Task: estimate the ωB97M-V/SMD//B3LYP-D4 with no outer waters result for [In(C₆H₅N₃)₂(H₂O)₄]³⁺ in aqueous solution (octahedral, singlet, ligand bound by 2 ring N, protonated at ring N ×2; ligand, in any protonation state: benzotriazole).
Answer: Wiberg bond order from In to the ligand's ring N 0.39 and Wiberg bond order from In to water 0.31